crystal & space group & functional & longitudinal speed of sound in a polycrystal [km/s] & transverse speed of sound in a polycrystal [km/s] & elastic Debye temperature [K] \\
\hline
Ti₄RuPtSi₄ & No. 12 & HSE06 & 6.848 & 3.808 & 515.8 \\
V6PtAl & Pm-3 & PET-MAD-S 1.6 (machine-learned potential) & 5.884 & 3.057 & 425.6 \\
Ca$_{6}$Sn$_{2}$O & Fm$\bar{3}$m, #225 & SG4 & 5.133 & 3.261 & 360.5 \\
HfZrMoRh & F$\bar{4}$3m, #216 & PET-OMat-S (machine-learned potential) & 4.819 & 2.456 & 313.7 \\
Ba$_{4}$H$_{4}$At$_{3}$Cl & I4mm, #107 & PBEsol & 2.651 & 1.500 & 163.4 \\
BeZnSi$_{2}$Sb$_{2}$P$_{2}$ & C2, #5 & r²SCAN & 5.789 & 3.445 & 407.6 \\
RbKBr2F2 & Cmcm & HSE06 & 2.897 & 1.393 & 156.8 \\
ScPdAg$_{4}$ & F$\bar{4}$3m, #216 & MACE-MPA-0 (machine-learned potential) & 3.560 & 1.143 & 145.8 \\